formula  space group  functional  width of the fully spin-polarized energy window below the VBM [eV]  opposite-spin conduction band edge above the CBM [eV]
monoclinic Na3ZnF6  P2_1/c, no. 14  r2SCAN meta-GGA  0.40  6.62
tetragonal NaPuMoO4(SO4)  I-4, no. 82  r2SCAN+U  2.35  0.56
monoclinic K2Ni3F8  C2/m, no. 12  r2SCAN+U  0.00  0.33
Tutton salt Cs2Co(SO4)2·6H2O  -  r2SCAN+U  0.35  1.01
monoclinic Ba4FeNbO8  P2_1/c, no. 14  r2SCAN+U  0.01  0.07
monoclinic EuZnB5O10  P2_1/c, no. 14  r2SCAN meta-GGA  0.15  3.90
rhombohedral Li2WBr6  R-3, no. 148  r2SCAN+U+rVV10  0.57  1.18
monoclinic SrAg2MnV2O8  C2/c, no. 15  r2SCAN+U  0.64  0.05
monoclinic Na2PuBr2Cl4  C2/m, no. 12  r2SCAN+U  0.16  1.09
triclinic LiMoCl6  P1, no. 1  r2SCAN+U+rVV10  0.08  0.16
axinite-(Fe) (Ca2FeAl2HSi4BO16)  -  r2SCAN+U  1.42  0.47
Cu2PuBr6  P21/c  r2SCAN+U+rVV10  0.19  1.30